Computed values

rev-vdW-DF2 run on Pt2MgTe6 (P-3m1, #164) finished: E_f = -0.39 eV atom⁻¹
r2SCAN meta-GGA run on SrAg2SiS4 (I-42m, #121) finished: E_f = -1.02 eV atom⁻¹
r2SCAN meta-GGA run on Pd3Ca2Si (R-3m, #166) finished: E_f = -0.82 eV atom⁻¹
r2SCAN meta-GGA run on OsO2 (Pa-3, #205) finished: E_f = -0.97 eV atom⁻¹ [lab value: OsO2 (tetragonal, P42/mnm): formation enthalpy = -294.6 kJ/mol (298 K)]
r2SCAN meta-GGA run on ZnCaPH (P63mc, #186) finished: E_f = -0.84 eV atom⁻¹
r2SCAN meta-GGA run on NaBa2WO6H (Cm, #8) finished: E_f = -2.56 eV atom⁻¹
r2SCAN meta-GGA run on Ru2HoSi2 (I4/mmm, #139) finished: E_f = -0.97 eV atom⁻¹
r2SCAN+rVV10 run on RbKTe2 (P-62m) finished: E_f = -1.00 eV atom⁻¹
r2SCAN+rVV10 run on K2(HTeO3)2·H2O (P21, #4) finished: E_f = -1.30 eV atom⁻¹
HSE06 hybrid DFT run on SrBa2F6 (Immm, #71) finished: E_f = -4.04 eV atom⁻¹
rev-vdW-DF2 run on In2CaAs2 (R-3m, #166) finished: E_f = -0.62 eV atom⁻¹
r2SCAN+rVV10 run on Cs2GeCl6 (Fm-3m, #225) finished: E_f = -1.74 eV atom⁻¹ [lab value: formation enthalpy = -1451 kJ/mol (single crystal, 298 K)]